Computed values

monoclinic HfO2 (space group P21/c), Sr on Hf's site, net spin 0 μB at charge 0 and 1 μB at charge -1, in a metastable form at charge -1 by hybrid DFT (HSE06) (remark: one charge is never the lowest (negative U)) → transition level above valence band (0/-1) 1.70 eV, transition level below conduction band (0/-1) 4.02 eV
4H-SiC (space group P6₃mc, No. 186), N_C-Hᵢ, at a cubic (k) C lattice site, total spin moment 1 μB in the +1 charge state and 0 μB in the 0 charge state by DFT (r2SCAN) (remark: one charge is never the lowest (negative U); this method missed its lab check) → transition level above valence band (+1/0) 0.10 eV, transition level below conduction band (+1/0) 2.51 eV
interstitial Si inside the layer in free-standing monolayer 2H-MoS2 by hybrid DFT (HSE06) (remark: the same atoms are lower as another defect; such values missed their lab check) → transition level above valence band (+1/0) 0.31 eV, transition level below conduction band (+1/0) 1.91 eV, transition level relative to the vacuum level (+1/0) -6.07 eV, transition level above valence band (0/-1) 2.23 eV, transition level below conduction band (0/-1) -0.01 eV, transition level relative to the vacuum level (0/-1) -4.15 eV